Computed values

At the mBJ level, MgCd2Zn3O6 (space group Cm) (under biaxial strain of +3.6% in the (100) plane, other dimensions fixed) shows a m_e* of 0.34 m_0. At the HSE06 level, SiGe (space group P3m1) shows a theoretical band gap of 0.98 eV. In the lab, Si0.5Ge0.5 (alloy, amorphous) shows an optical gap of 1.45 eV (film, hydrogenated a-Si,Ge:H, about 50 at.% Ge, glow discharge, Tauc plot). At the GGA-PBE level, Cd2ZnS2Se (space group Imm2) shows a directional harmonic mean hole mass ⟨1/m_h*⟩⁻¹ of 0.252 m_0. At the PBE+D3(BJ) level, ZrCl4 (space group P2/c) (under biaxial strain of +1.5% in the (010) plane, other dimensions fixed) shows a minimum optical phonon frequency ω_min at the Γ point (imaginary modes negative) of 38.17 cm^-1, an ε_∞ (isotropic average) of 3.275 and a long-wavelength refractive index n_∞ averaged over polarisation directions of 1.810. According to GGA-PBE, antiperovskite Co3SnC (space group Pm-3m) (under biaxial strain of +2.4% in the (001) plane, other dimensions fixed) has an average distance from each atom to its closest neighbor of 2.105 Å, a shortest Co nearest-neighbour distance of 1.921 Å and a maximum distance from Co to its first-shell neighbors of 1.967 Å. According to GGA-PBEsol, Zr3C2 (space group P63/mmc) has a volume per atom of 15.4 A^3/atom. At the LDA level, LiSbO2 (space group Pmma) (+3% biaxial strain in the (001) plane) (remark: doubtful: it relaxed to a cell whose proportions differ from the given one's by over 8%) shows a volume per atom of 13.1 A^3/atom. According to GW (G0W0@PBE), 2H-WSe2 (space group P63/mmc) (+3% biaxial strain in the (0001) plane) (remark: doubtful) has a theoretical band gap of 1.27 eV. Experiment gives unstrained WSe2 (P63/mmc) a band gap of 1.2 eV (indirect). At the GGA-PBEsol level, SrAl2TiO6 (space group P4/mmm) (remark: without LO-TO splitting) shows a highest-frequency Γ mode without LO–TO splitting of 902 cm^-1. At the GGA-PBEsol level, PdPtCo2O4 (space group C2/m) (-3% biaxial strain parallel to (100)) shows a maximum distance from Co to its first-shell neighbors of 1.870 Å and an out-of-plane strain normal to (100) of 1.710 %. According to GGA-PBE, LuMnSi (space group Pnma) has a ΔH_f of -0.56 eV atom⁻¹. According to LDA, MnFePdNi5 (space group P4/mmm) (-0.75% biaxial strain parallel to (001)) has a magnetic moment of 1.14 μ_B/atom. According to GGA-PBE, Pb2SSe (space group Amm2) (remark: doubtful) has a m_e* of 0.15 m_0. According to LDA, Zn8S3Se3Te2 (space group P3m1) (remark: doubtful: the gap is so narrow that the bands may be inverted) has a m_e* of 0.11 m_0. According to GW (G0W0@PBE), cubic perovskite BaZrO3 (initial structure: R3m) has a theoretical minimum direct energy gap of 4.789 eV. Experimentally, BaZrO3 (Pm-3m) has a smallest direct gap of 5.3 eV (cubic perovskite, Γ-Γ). According to HSE06, O3-NaCoO2 (uniaxial strain ∥ [1-100]: +1.6%) has a theoretical band gap of 3.98 eV.